Computed values

According to HSE06, Co on La's site in hexagonal La2O3 in P-3m1 (charge -2, spin 1, about C1 symmetry, nucleus: O with 1 Co at 1.91 Å and 3 La at 2.39 to 2.43 Å, 1.91 Å from the atom with the most spin, mean of 2 alike) has an a_iso(¹⁷O) of -1.63 MHz, an anisotropic ¹⁷O hyperfine coupling constant b (A∥ = a + 2b) of -1.90 MHz, a C_Q(¹⁷O) of -2.24 MHz, a η of 0.52, an integrated spin magnetization in the atom's Voronoi volume of 0.019 electrons and a p-orbital spin population in the atom's PAW sphere of 0.012 electrons.

At the PBEsol on HSE06 geometries level, a Fe–Mg defect pair (Fe_{Ga}–Mg_{Ga}) in β-Ga2O3 in C2/m, #12 (charge 0, spin 2, on the Ga site with 6 O at a mean 2.00 Å and the Ga site with 6 O at a mean 2.00 Å, about C1 symmetry, nucleus: O with 2 Ga at 1.87 to 1.99 Å and 1 Fe at 1.89 Å, 1.89 Å from the atom with the most spin) shows an a_iso(¹⁷O) of -8.70 MHz, an anisotropic ¹⁷O hyperfine coupling constant b (A∥ = a + 2b) of -3.03 MHz, a C_Q(¹⁷O) of 4.59 MHz and an integrated spin magnetization in the atom's Voronoi volume of 0.113 electrons.

According to HSE06, a F–Lu defect pair (F_{O}–Lu_{Hf}) in monoclinic HfO2 in P2_1/c, #14 (charge +1, spin 1/2, on the O site with 3 Hf at a mean 2.08 Å, about C1 symmetry, nucleus: O with 2 Hf at 2.13 to 2.15 Å and 1 Lu at 2.38 Å, with the most spin) has an a_iso(¹⁷O) of -46.3 MHz, an anisotropic ¹⁷O hyperfine coupling constant b (A∥ = a + 2b) of -113 MHz, a C_Q(¹⁷O) of -13.5 MHz, a η of 0.26, an integrated spin magnetization in the atom's Voronoi volume of 0.752 electrons and a local s-channel spin population (PAW-sphere projection) of 0.011 electrons.

At the PBEsol on HSE06 geometries level, a Ga–vacancy defect pair (Ga_{Zr}–V_{O}) in baddeleyite (ZrO2) (charge 0, spin 1/2, on the O site with 3 Zr at a mean 2.09 Å, about C1 symmetry, nucleus: O with 4 Zr at 2.11 to 2.28 Å, 4.97 Å from the atom with the most spin) (remark: this charge is never the stable one) shows an a_iso(¹⁷O) of -5.86 MHz, an anisotropic ¹⁷O hyperfine coupling constant b (A∥ = a + 2b) of -1.01 MHz, a C_Q(¹⁷O) of -0.72 MHz and an integrated spin magnetization in the atom's Voronoi volume of 0.008 electrons.